Computed values

## CuSn2GaO4 [C2/m], neutral O vacancy (next to 1 Cu, 2 Ga and 1 Sn), 32-atom cell, from the pure elements
PBEsol results
ΔEf: 4.1 eV

## TiNb2 [I4/mmm, No. 139], neutral niobium on the titanium site (Nb_Ti), 27-atom cell
r²SCAN results
remark: doubtful: the result may have an error that comes from the set-up or the analysis
average outward displacement of the defect's nearest neighbors: 0.004 Å

## MgBeSi2As4 [I-4, No. 82], indium incorporated on the silicon sublattice (In_Si) (site 2 of 2), 1 in 10
HSE06 results
theoretical widest band gap in the vicinity of the Fermi level: 1.742 eV
theoretical HOMO-LUMO gap: 0.000 eV

## VCrIrSi [F-43m, No. 216], indium incorporated on the silicon sublattice (In_Si), 12.5% In
PBEsol results
electronic DOS in a window of about ±0.4 eV centered on the Fermi energy: 0.610 states/eV per atom